Task: estimate the r2SCAN+rVV10//rev-vdW-DF2 result for SiH3Cl* → SiH2Cl* + H* on I-precovered, Si-terminated tetragonal MoSi2(112) (5.6 I/nm²) (supercell area of 1.24 nm²) (remark: the same calculation in rev-vdW-DF2 missed its lab check on clean surfaces' barriers; the surface itself rearranges; the layer rearranges into a higher form than its reference, and a lower one may exist; an adsorbed state may be short-lived; the search may have missed a lower arrangement of the layer).
Answer: E_a of the reverse step, with the products adsorbed apart as the reference 1.22 eV

Task: estimate the r2SCAN meta-GGA result for an In atom (bonded to 5 O; 3.31 Å from the defect) at an O vacancy with one H 3.7 Å away (charge -1; as H on metal; the missing O was bonded to 1 In and 2 Ga; the metals nearest to the vacant site are In at 1.5 Å, In at 2.0 Å, In at 2.4 Å, In at 3.3 Å and Ga at 3.3 Å) in amorphous InGaO_x (In/Ga = 1/1) (remark: such values missed their lab check, which had only other elements; a learned potential made the glass; it may ionize in a larger cell; metals trap two of the electrons, and in HSE06 such forms are almost never as stable as charge +1; the sign means little, as η is near 1).
Answer: ¹¹⁵In quadrupolar coupling constant C_Q 92 MHz and EFG asymmetry parameter η 0.94

Task: estimate the r2SCAN meta-GGA result for SiO2 (space group P41212) (α-cristobalite, shear on (001) along [010], other stresses relaxed) (remark: past the peak, where the crystal may have given way).
Answer: shear stress based on instantaneous area at a shear strain γ of 7% 1.91 GPa

Q: What does DFT-LDA give for Be+Zr co-substituted rocksalt GaN (cation-site fractions: 16.7% Be, 16.7% Zr) (stress-free, Ga32Be8Zr8N48 SQS supercell, one configuration) (remark: not checked against measurements)?
A: The lattice constant a is 4.280 Å.

Task: estimate the transition-state theory on RPBE//r2SCAN+rVV10 result for the reaction H(g) + Cl* → HCl(g) (abstraction by a radical) at a surface C atom on otherwise H-saturated diamond(001)-2×1 slab (co-adsorbed H on an adjacent C, slab supercell with 1.01 nm² surface area per side) (remark: r2SCAN+rVV10 missed its lab check on barriers).
Answer: log rate (base 10, s⁻¹ per free site) with the gas at 1 Torr as the initial state, at 700 °C 5.1, log rate (base 10, s⁻¹ per free site) with the gas at 1 Torr as the initial state, at 900 °C 5.3 and log rate (base 10, s⁻¹ per free site) with the gas at 1 Torr as the initial state, at 1100 °C 5.4

Q: What does r2SCAN meta-GGA give for Na on Ti's site in Ti3SiC2 (space group P63/mmc) (the lowest of the inequivalent sites)?
A: The net Bader charge of sodium is 0.79 e, the atomic magnetic moment of sodium is 0 μ_B, the relaxation volume is 8.9 Å³, the minimum Na-C distance is 2.41 Å, the minimum Na-Si distance is 2.83 Å and the minimum Na-Ti distance is 3.10 Å.

Task: estimate the r2SCAN meta-GGA result for a complex of a carbon substitutional on nitrogen and a calcium substitutional on aluminum in wurtzite AlN (space group P63mc) (charge 0, atom: Al with 3 N at 1.86 to 1.88 Å and 1 C at 1.94 Å, 1.9 Å from the defect).
Answer: ground-state partial charge on aluminum from Bader analysis 2.37 e and change in Al Bader charge relative to the perfect crystal -0.03 e

Q: What does r2SCAN-D4/SMD//B3LYP-D4 give for the aqueous cleavage of the Si-Si bond of SiH(OSiH3)(SiH3)-SiH3 (a cluster model of silicon's native oxide) by OH⁻ with N(CH3)4⁺ (microsolvated by 3 additional H2O, c(preassociated etchant) = 1 mol/L, associative path) (remark: this method missed its lab check; the change with temperature is unreliable; rough, as its top isn't a saddle)?
A: The log10 of the Eyring rate constant per bond (s⁻¹) at 80 °C and 1 M preassociated etchant is 7.8.

Q: What does LC-ωPBE-D3(BJ)/SMD//B3LYP-D4 give for the aqueous Zn(OH)(H2O)2-TeH + HBr reaction (Zn–Te cleavage, ZnTe cluster model) (via initial addition of the incoming ligand to the metal, 1 M etchant as a preformed complex, 3 added explicit waters) (remark: this method missed its lab check; the metal has fewer neighbors than in many solids, so may react far more easily than its film; the metal may hold too few waters; ωB97M-V's barriers on metals are below measured ones)?
A: The Gibbs free energy barrier at 25 °C (largest rise from the reactants or any preceding minimum) is 50.4 kJ/mol and the log10 of the Eyring rate constant per bond (s⁻¹) at 25 °C and 1 M preassociated etchant is 4.0.

Task: estimate the r2SCAN+rVV10 result for the band of the antisymmetric N-C stretch of CH3 bonded to N (mixed with the rock of CH3 bonded to N; the higher in wavenumber of 2 such; 2 modes per cell) at the reacting site after the step Hf(NMe2)4 → Hf(NMe2)3* + NMe2* on (2×2)-O/Ru(0001), 0.25 ML in hcp hollow sites (1.0 nm² surface cell) (remark: the product may have lower forms).
Answer: mean bond length ⟨r⟩ of the stretching bonds 1.450 Å, Cartesian interatomic force constant along the bond 19.7 eV/Å² and participation of the named motion in the band 73 %

Q: What does binary-encounter-Bethe (BEB) theory on G0W0 levels//ωB97X-D3(BJ) give for gaseous AlCl(AsH3) (name: (arsine)chloroaluminium) (remark: not checked against measurements)?
A: The total electron-impact ionization cross section at 10 eV is 0.447 Å², the total electron-impact ionization cross section at 12 eV is 1.35 Å², the total electron-impact ionization cross section at 15 eV is 3.58 Å², the total electron-impact ionization cross section at 20 eV is 6.99 Å², the total electron-impact ionization cross section at 30 eV is 10.8 Å² and the total electron-impact ionization cross section at 50 eV is 13.0 Å².

Q: What does transition-state theory on ωB97M-V//r2SCAN+rVV10 give for the reaction SiH4(g) + Cl* → SiH3* + HCl(g) (exchange with a surface group; the two bonds swap partners) at a surface Sn atom next to Ge on (2×1) phase of Cl-covered Ge(001) (2.56 nm² supercell) (remark: not checked against measurements)?
A: The log rate (base 10, s⁻¹ per free site) with the gas at 1 Torr as the initial state, at 300 °C is -11.0, the log rate (base 10, s⁻¹ per free site) with the gas at 1 Torr as the initial state, at 400 °C is -8.8, the log rate (base 10, s⁻¹ per free site) with the gas at 1 Torr as the initial state, at 500 °C is -7.2, the log10 of the surface reaction rate constant in s⁻¹, starting from the adsorbed state, at 300 °C is -3.3 and the log10 of the surface reaction rate constant in s⁻¹, starting from the adsorbed state, at 400 °C is -1.0.

Task: estimate the rev-vdW-DF2 result for the band of the antisymmetric C-H stretch of CH3 bonded to C (4 modes per cell) at the reacting site before the step N-Hf(NH2)(NEtMe)2* + NH3 → N-Hf(NH2)2(NEtMe)* + HNEtMe (earlier: Hf(NEtMe)4 binds at N-H and loses NEtMe as HNEtMe, then NH3 replaces the grafted group's NEtMe with NH2, releasing HNEtMe) on β-Si3N4(0001) surface terminated with 6.0 NH2 and 6.0 NH per nm² (1.5 nm² surface cell) (remark: such values missed their lab check in r2SCAN+rVV10).
Answer: intensity-weighted ⟨ν̃_harm⟩ 2994 cm⁻¹

Q: What does HSE06 hybrid DFT give for S on O's site in wurtzite ZnO (space group P63mc) (net spin 0 μB at charge +2 and 1 μB at charge +1) (remark: one charge is never the lowest (negative U))?
A: The ΔQ (+2/+1) is 9.93 amu^½ Å and the max. atomic displacement, +2/+1 is 1.14 Å.

Task: estimate the PBEsol ΔSCF on r2SCAN+rVV10 geometries result for a C atom (bonded to 3 H and N; C-N 1.46 Å) of intact adsorbed Hf(NMe2)4 on clean m-ZrO2(-111) (surface coverage 0.75 nm⁻²) (remark: not checked against measurements).
Answer: C 1s core-level shift (CLS) vs. C bonded to 3 H and N in gas-phase TDMAH, averaged over 8 such atoms -0.29 eV

Task: estimate the LAK on r2SCAN geometries result for a Zn atom (neighbours O at 1.94, 1.95 and 2.04 Å; nearest metal Zn at 2.76 Å; 1.85 Å from the defect) with the most spin in its sphere at an O vacancy with one H 2.0 Å away (charge 0; as H on metal; the missing O was bonded to 4 Zn; the metals nearest to the vacant site are Zn at 1.9 Å, Zn at 1.9 Å, Zn at 2.3 Å, Zn at 2.4 Å and Zn at 3.4 Å) in amorphous InZnO_x (In/Zn = 1/5) (remark: not checked against measurements; a learned potential made the glass; it may ionize in a larger cell; the isotropic part lacks core polarization; this form is never the stable one in HSE06).
Answer: isotropic ⁶⁷Zn hyperfine coupling constant 237 MHz, ⁶⁷Zn hyperfine tensor eigenvalue closest to zero 226 MHz, ⁶⁷Zn hyperfine coupling A_yy (intermediate-magnitude principal value) 228 MHz and ⁶⁷Zn hyperfine tensor eigenvalue of greatest magnitude 256 MHz

Task: estimate the G0W0@ωB97X-D3(BJ)//ωB97X-D3(BJ) result for gaseous N2H4 (name: hydrazine).
Answer: binding energy of occupied level 1, counted from the highest, with levels of like energy grouped 10.3 eV, binding energy of occupied level 2, counted from the highest, with levels of like energy grouped 16.0 eV and binding energy of occupied level 3, counted from the highest, with levels of like energy grouped 17.4 eV

Task: estimate the PBEsol on HSE06 geometries result for a complex of a titanium substitutional on hafnium and an oxygen monovacancy in hafnon (HfSiO4) (charge -2, spin 1, about Cs symmetry, nucleus: Ti with 6 O at 2.21 to 2.55 Å, part of the defect and with the most spin) (remark: transition-metal guests' couplings missed their lab check; much of the isotropic part may be the PAW potential's error; the orbital term is left out, and may be large).
Answer: isotropic HFCC of titanium-47 26.7 MHz

Task: estimate the r2SCAN ΔSCF on r2SCAN+rVV10 geometries result for an Al atom (in C2H6Al; bonded to 2 C, and to 2 O of the surface) of the adsorbed product of the step O-H* + AlMe3 → O-AlMe2* + CH4 on hydroxylated hexagonal La2O3(0001), with 10.0 OH per nm² (coverage 0.83 per nm²) (remark: its lab check passed, but had no case like this; one of several forms of this termination; the surface is metastable, as it has a lower form; its calibration, in a metal, may not carry over; the product may have lower forms; a little less sure, as it converged slowly).
Answer: binding energy E_b of the aluminum 2p3/2 level with respect to the vacuum level of the surface without adsorbates (calibrated to one measured line) 76.24 eV

Q: What does r2SCAN on HSE06 geometries give for a gallium substitutional on phosphorus in zinc-blende InP (charge state 0, S = 1, approximately C_3v symmetry) (remark: the ground state is unsure)?
A: The integrated spin density summed over all Ga sites is 0.60 electrons, the integrated spin density summed over all In sites is 0.60 electrons and the integrated spin density summed over all P sites is 0.80 electrons.

Q: What does ωB97M-V//ωB97X-D3(BJ) give for gaseous MoO(SiClF2)Cl2?
A: The 2S+1 (ground state) is 2.

Task: estimate the r2SCAN+rVV10 result for Cl2 adsorbed on bare Pd(111) (coverage 0.95 per nm², reacted: split into 2 × Cl (on Pd), 1 Cl-Cl bond opened).
Answer: adsorption energy contribution from nonlocal vdW correlation -0.38 eV

Q: What does r2SCAN on HSE06 geometries give for a vacancy of O in InGaZnO4 (space group P2/m) (Ga and Zn ordered in rows, charge +1, spin 1/2, on the O site with 3 In and 1 Zn at a mean 2.12 Å, about Cs symmetry, nucleus: O with 1 Zn at 2.03 Å and 3 In at 2.13 to 2.19 Å, 3.94 Å from the atom with the most spin) (remark: this charge is never the stable one)?
A: The ¹⁷O quadrupolar coupling constant C_Q is 1.54 MHz and the net unpaired spin inside the atomic Voronoi polyhedron is 0.066 electrons.

Task: estimate the r2SCAN meta-GGA result for non-polar orthorhombic (Pbcn) HfO2 with Gd on 6.25% of the cation sites and F on 3.12% of the anion sites (stress-free, one quasi-random Hf30Gd2O62F2 cell) (remark: not checked against measurements).
Answer: smallest pseudocubic lattice constant 4.945 Å, intermediate pseudocubic lattice constant 5.240 Å and longest pseudocubic lattice parameter 5.738 Å

Q: What does r2SCAN+rVV10 give for the reaction Si-O + CH3OH → Si-OCH3 + H-O of one molecule with one Si-O bond in Zn2SiO4 in the amorphous state (bare glass, at a typical 1.62 Å Si–O bond, attacked Si bonded to 4 O, leaving O to 1 Si and 2 Zn at 120° and 141° to the bond) (remark: a learned potential made the glass)?
A: The Bader charge on Si at the site of attack is 3.23 e and the net Bader charge on the departing O is -1.49 e.

Q: What does r2SCAN+rVV10//rev-vdW-DF2 give for SiHI2* → SiI2* + H* on F-precovered, Si-terminated Mo3Si(110) (14.8 F/nm²) (supercell area of 1.35 nm²) (remark: the same calculation in rev-vdW-DF2 missed its lab check on clean surfaces' barriers; the layer has a lower arrangement that the search missed; the surface itself rearranges; the layer rearranges into a higher form than its reference, and a lower one may exist; may include a further rebuilding of the surface)?
A: The E_TS(covered) − E_TS(clean), both relative to the gas phase is 1.47 eV.

Q: What does r2SCAN with semicore states give for a Zn atom (bonded to 4 O at 1.93 to 1.99 Å) (the lower in coupling of 2 such) in amorphous GaZnO_x (Ga/Zn = 1/2) (no defects, quench #6) (remark: such values missed their lab check; a learned potential made the glass; the sign means little, as η is near 1)?
A: The ⁶⁷Zn NMR quadrupolar coupling parameter C_Q is -13.0 MHz.

Q: What does ωB97X-D3(BJ) give for the reactant complex of the gas-phase abstraction Al(CH3CH(CH3)O)(CH3)2 + O → Al(CH3C(CH3)O)(CH3)2 + OH (spin triplet)?
A: The relative entropy at 298 K and 1 bar (vs. separated reactants) is -122.0 J/(mol K), the Al–O bond length (additional bond between the reactants) is 1.76 Å, the Mayer bond order of the additional Al–O bond between the two reactants is 1.06, the overall charge on the first reactant's atoms by Hirshfeld (stockholder) partitioning is 0.30 e and the net unpaired spin population on the atoms from the first reactant is 1.04.

Task: estimate the r2SCAN meta-GGA result for Sn (space group I41/amd) (white-tin-type structure, in tension along [100], other stresses relaxed).
Answer: shortest Sn–Sn bond length at peak stress among bonds present in the unstrained crystal 3.1 Å and max. Sn-Sn interatomic distance at max. stress (zero-strain neighbor list) 3.21 Å

Q: What does DFT (PBEsol) give for a single S adatom on bare GaN(10-10) (remark: not checked against measurements)?
A: The E_b of the adatom relative to the free atom (negative = bound) is -3.555 eV.

Task: estimate the DFT (PBEsol) result for the band of the O-H stretch of hydrogen-bonded OH bonded to Hf (one mode per cell) at the reacting site after the step O-H* + O-Hf(OH)3* → (O)2Hf(OH)2* + H2O (earlier: HfCl4 binds at O-H and loses Cl as HCl, then H2O replaces the grafted group's Cl with OH, releasing HCl (three times)) on hydroxylated α-Al2O3(0001), with 15.3 bridging OH per nm² (1.4 nm² cell) (remark: not checked against measurements; the product may have lower forms).
Answer: surface-normal component of the infrared intensity per cell 40 km/mol

Q: What does G0W0@ωB97X-D3(BJ)//ωB97X-D3(BJ) give for gaseous Ni(CO)2(NMe3) (name: dicarbonyl(trimethylamine)nickel) (remark: not checked against measurements)?
A: The binding energy of occupied level 13, counted from the highest, with levels of like energy grouped is 16.7 eV, the binding energy of occupied level 14, counted from the highest, with levels of like energy grouped is 17.1 eV, the binding energy of occupied level 15, counted from the highest, with levels of like energy grouped is 18.0 eV, the binding energy of occupied level 16, counted from the highest, with levels of like energy grouped is 18.2 eV, the binding energy of occupied level 17, counted from the highest, with levels of like energy grouped is 20.6 eV and the binding energy of occupied level 18, counted from the highest, with levels of like energy grouped is 23.7 eV.